First-principles data

* GaAlN<sub>2</sub> (space group P3m1), neutral Al<sub>Ga</sub> center (site 1 of 3), pure-element reservoirs, 48-atom supercell: PBEsol (remark: doubtful: it includes the strain energy of another functional's geometry) defect formation energy -1.9 eV
* AuTl<sub>2</sub> (space group I4/mcm), Pb<sub>Tl</sub> center, doped with 25% lead: r²SCAN+D3(BJ) density of states within about 0.4 eV of the Fermi level 0.412 states/eV per atom
* (11-20)-oriented CaPbTe<sub>2</sub> surface (space group R-3m), 6.8 Å thick layer: RPBE electron affinity 3.6 eV
* (100)-oriented ScGaN<sub>2</sub> surface (space group Pmn2<sub>1</sub>), 8.3 Å thick layer: PBEsol calculated smallest direct gap 2.390 eV
* Mg<sub>10</sub>Al<sub>3</sub>In (space group Cm): PET-MAD-S 1.6 (machine-learned potential) energy of formation 0.0 eV per atom
* SnSiGe<sub>2</sub> (space group R3m): PW91 density of states within about 0.4 eV of the Fermi level 0.056 states/eV per atom
* molybdic anhydride-II (space group P2<sub>1</sub>/m), 2D form, layer count 3: LDA electron affinity 7.1 eV [experimental value: MoO3 (Pnma): electron affinity = 6.4 eV]
* NiCoSi4 (space group R-3m), (11-20) surface, 5.7 Å film: SevenNet-l3i5 (machine-learned potential) surface energy 1.5 J/m²